BEEF-vdW run on Sc₆AsS₅ (010) surface in C2/m, slab thickness = 5.5 Å (remark: doubtful: it includes the strain energy of another functional's geometry) finished: surface energy = 1.0 J/m2
HSE06 run on Ca2Rh3PtSn4 in P-4m2, neutral Pt-on-Rh antisite (4-fold site), 30-atom cell, from the pure elements (remark: doubtful: it includes the strain energy of another functional's geometry) finished: formation enthalpy = 0.1 eV
r2SCAN run on iridium indium bismuth oxide IrIn₂BiO₈ in Cmmm, Oᵢ (q = 0) center, 24-atom host supercell (remark: not the ground state) finished: net spin magnetization integrated over the cell = 3.997 μ_B, largest atomic spin magnetic moment = 0.929 μ_B
r2SCAN run on Ru-Fe-Ir compound Ru₄FeIr₄ in I4/mmm, (101) facet, slab thickness = 6.8 Å (remark: doubtful) finished: surface energy = 3.1 J/m2
PBEsol run on Sr-Bi compound Sr₂Bi₃ in C2/m, Sn_Bi center (9-fold site), 1 of 15 replaced finished: density of states N(E) averaged over approximately E_F ± 0.4 eV = 0.410 states/eV per atom
HSE12 run on PdNi7GeSi7 in Pm, neutral Si vacancy (site 4 of 7), 32-atom cell finished: density of states N(E) averaged over approximately E_F ± 0.4 eV = 0.202 states/eV per atom
r2SCAN run on Ti-Mn-Fe-Co compound TiMnFeCo in F-43m (remark: doubtful) finished: ΔE_f = -0.2 eV per atom
PET-OMAD-S+D3(BJ) (machine-learned potential) run on BaAl₂S₂Se₂ in Cccm finished: shear modulus (VRH average) = 20.80 GPa, aggregate Young's modulus Y (VRH) = 52.33 GPa, VRH Poisson's ratio = 0.258, longitudinal sound velocity v_l (polycrystalline) = 4.061 km/s, polycrystalline transverse sound velocity = 2.320 km/s, θ_D^el = 261.2 K
r2SCAN run on titanium palladium silicide TiPdSi in Pnma, (001) facet, slab thickness = 7.4 Å finished: surface energy = 2.4 J/m2
PET-MAD-S 1.6 (machine-learned potential) run on ruthenium bromide RuBr₃ in P6₃/mcm, Brᵢ (q = 0) center, 24-atom simulation cell, Ru-rich chemical potentials (remark: doubtful: it includes the strain energy of another functional's geometry) finished: formation enthalpy = 2.6 eV
GAM run on ordered Zr₀.₅Ti₀.₅B₂ (11-20) surface in P6/mmm, slab thickness = 4.6 Å finished: WF = 4.0 eV
r2SCAN run on Zr5AgIn4 in P4/mmm, (110) surface, 8.8 Å film finished: average nearest-neighbor distance ⟨d_NN⟩ = 3.045 Å, vertical distance between the film's topmost and bottommost nuclei = 6.925 Å, shortest interatomic distance = 2.914 Å